DFT results

delafossite copper gallium oxide
functional: DFT (PBEsol)
remark: doubtful
basal-plane (⊥ c) lattice thermal conductivity at T = 300 K: 21.99 W/(m·K)
κ_L,c(300 K): 41.44 W/(m·K)

BeZnS2 (space group #160), +1.5% uniaxial deformation along [0001]
functional: DFT (PBEsol)
remark: doubtful
basal-plane (⊥ c) lattice thermal conductivity at T = 300 K: 28.51 W/(m·K)

beta-cristobalite silica (space group #122)
functional: DFT (PBEsol)
remark: doubtful
basal-plane (⊥ c) lattice thermal conductivity at T = 300 K: 10.51 W/(m·K)
average lattice thermal conductivity of the isotopically pure crystal at 300 K: 10.16 W/(m·K)
measured: SiO2 (quartz, P3121): thermal conductivity 0.0621 W/(cm K) (single crystal, in the basal plane, 300 K, recommended values, high purity)